Simulation summary

- B2 TiRu (Pm-3m), -3% uniaxial strain along [111]: r²SCAN (remark: without LO-TO splitting) highest zone-center phonon frequency 249 cm⁻¹
- Ti6Ga2P (P-62m, No. 189): GGA-PBEsol (remark: without LO-TO splitting) highest zone-center phonon frequency 449 cm⁻¹
- GeSi2C2Sn (P3m1), +5.4% shear strain between [1-100] and [11-20]: MVS density of states within about 0.2 eV of the Fermi level 0.108 states/eV per atom
- YPt3P (P4mm): GGA-PBEsol (remark: without LO-TO splitting) highest zone-center phonon frequency 457 cm⁻¹
- Sc2SiGeO7 (Cm, No. 8), -0.75% isotropic strain within the (001) plane: MN12-SX calculated smallest direct gap 6.754 eV
- Ag3TaS2Te2 (C2, No. 5), with the lattice vectors of Ag3BiS2Te2: PET-OMat-S (machine-learned potential) (remark: without LO-TO splitting) highest zone-center phonon frequency 368 cm⁻¹
- CsKBi2O4 (C2, No. 5): MACE-MPA-0 (machine-learned potential) bulk modulus 15 GPa
- WAgNi4 (F-43m, No. 216): r²SCAN volume 12.1 Å³ per atom
- NbCoMo4 (Cmm2, No. 35): r²SCAN (remark: doubtful: a missing or small moment may come from starting with too little spin, or none) volume 15.1 Å³ per atom
- Sr6PbO8 (Fm-3m, No. 225): r²SCAN volume 17.7 Å³ per atom
- TiW2Ga (P4/mmm): r²SCAN-L volume 15.7 Å³ per atom
- zinc blende magnesium selenide: PET-OMAD-S (machine-learned potential) longitudinal speed of sound in a polycrystal 4.245 km/s, transverse speed of sound in a polycrystal 1.846 km/s, elastic Debye temperature 209.1 K